DFT results

- ScAuGe (P63mc), (11-20) surface, 4.4 Å film: WC average DOS within approximately ±0.2 eV of the Fermi level 0.390 states/eV per atom
- barium phosphide Ba3P (No. 162), substitutional La on the Ba site, 1/18 substitution: optB88-vdW average DOS within approximately ±0.4 eV of the Fermi level 1.383 states/eV per atom
- tetragonal BiOI (P4/nmm): PBE+D3(BJ) a 4.002 angstrom, cell parameter along the c axis 9.118 angstrom; vs lab value: a = 3.994, c = 9.149 Å (PbFCl type, 298 K)
- C1 Ge3 Si2 (No. 156): GFN1-xTB (tight binding) average DOS within approximately ±0.4 eV of the Fermi level 0.149 states/eV per atom
- Co-Ag compound CoAg (No. 187), (11-20) face, film thickness 6.7 Å: DFT (r2SCAN) (remark: doubtful: it includes the strain energy of another functional's geometry) γ_surf 1.19 J/m2
- zinc-blende InSb (F-43m), (110) surface, 6.9 Å film: DFT-PBEsol γ_surf 0.47 J/m2
- Li-Zn compound LiZn (No. 221), (1 1 0) face, film thickness 4.3 Å: DFT-PBEsol average DOS within approximately ±0.2 eV of the Fermi level 0.571 states/eV per atom
- Pb4SnS4Se (I4mm), (100) surface, 4.3 Å film: HSEsol electron affinity χ 3.07 eV
- 3R-MoSSe, 2D sheet, 1-layer-thick film: PBE+D3(BJ) (remark: doubtful) IP 5.24 eV
- LiGaCl4 (C2/m), sheet, 2 layers: HSE06@PBE electron affinity χ 4.15 eV
- Ag2 Br1 Cl2 Li1 (No. 156), (11-20) face, film thickness 5.8 Å: PBE+D3 IP 6.36 eV
- α-SnO, 2D sheet, 4 layers thick: PBE+D3(BJ) IP 4.20 eV; vs lab value: SnO (P4/nmm): ionisation energy 4.65 eV (film, p-type, measured in air, photoelectron spectroscopy in air)
- HfSSe (P21/m), sheet, 2 layers: PBE+D3(BJ) hole conductivity effective mass (directional harmonic mean) 0.210 m_0
- Co-Ni compound CoNi (No. 166), (11-20) face, film thickness 7.3 Å: MEAM (force field) γ_surf 2.02 J/m2
- zirconium titanium niobium nitride Zr2TiNbN4 (No. 12): DFT-PBE a 10.41 angstrom, lattice parameter b 3.162 angstrom, cell parameter along the c axis 5.506 angstrom, density ρ 7.065 g/cm3, mean NN distance 2.198 angstrom, conventional-cell β 100.4 °
- O2 Te1 Y2 (No. 139), (1 0 0) face, film thickness 3.9 Å: DFT (r2SCAN) (remark: doubtful: it includes the strain energy of another functional's geometry) γ_surf 0.99 J/m2